DFT results

Task: estimate the HSE06 on r²SCAN+rVV10 geometries result for a free-standing HfO$_{2}$ slab (parent phase: monoclinic P21/c, orientation: (110), cation layers: 5) (pristine surface) (remark: not checked against measurements; the k-mesh can miss a band edge).
Answer: ionization energy of the surface with the higher vacuum level 6.35 eV, depth of the valence band maximum below the lower of the two surface vacuum levels 6.32 eV, electron affinity χ on the side with the higher vacuum level 1.61 eV, E$_{vac}$ − E$_{CBM}$ on the side where the vacuum level is lower 1.57 eV and theoretical VBM–CBM gap (counting any surface states) 4.7 eV

Task: estimate the one-shot HSE06 on r²SCAN+rVV10 orbitals and geometries result for a free-standing ZrO$_{2}$ slab (parent phase: monoclinic P21/c, orientation: (111), cation layers: 5) (clean film held at -1.5% biaxial lattice strain) (remark: not checked against measurements; the k-mesh can miss a band edge).
Answer: average ionization potential of the two surfaces 7.96 eV, mean electron affinity of the two faces 2.52 eV and theoretical VBM–CBM gap (counting any surface states) 5.4 eV

Task: estimate the one-shot HSE06 on r²SCAN+rVV10 orbitals and geometries result for a Pca2_1 Hf$_{0.5}$Zr$_{0.5}$O$_{2}$ (101) slab in vacuum (8 cation layers) ([001] polar axis, alternating Hf/Zr cation planes, F⁻ adsorption on the positive face and F-for-O substitution on the negative face, 1 of each per 74 Å² (1×2) cell) (remark: not checked against measurements; the k-mesh can miss a band edge).
Answer: IP of the P+ surface 7.21 eV, ionisation potential at the negatively polarised face 7.75 eV, EA (positive polar face) 2.55 eV, P− surface electron affinity 3.09 eV and theoretical VBM–CBM gap (counting any surface states) 4.7 eV